compound, space group, functional, result
LiMoAsS, R3m, HSE06, calculated band gap 1.4 eV
(11-20) LiSi2N3 surface, P6_1, r2SCAN, surface energy 2.4 J/m2